Computed values

Formula	Symmetry	Case	Functional	Calculated band gap [eV]	measured
La3CuGeSe7	P63	on the r2SCAN+rVV10 structure	G0W0@HSE06	2.59	band gap 2.0 eV (hexagonal, approximate value)
Cu₂InGaTe₂Se₂	C2, #5	-	GW (G0W0@r²SCAN)	0.91	-
Ac₃Ru₂O₁₀	C2/m, #12	-	hybrid DFT (HSE06)	0.90	-
BaPdPu₂S₄	Cmcm, #63	-	DFT (r2SCAN)	0.35	-
Ba2.688Sr0.312GeO	Pnma	random alloy	hybrid DFT (HSE06)	0.58	-
HgZn₃O₄	Pmn2₁, #31	-	GW (G0W0@HSE06)	2.09	-
LaCeCu₂O₂S₂	P4mm, #99	-	hybrid DFT (HSE06)	2.70	-
NaAuPaTe₃	P2₁/m, #11	-	hybrid DFT (HSE06)	0.77	-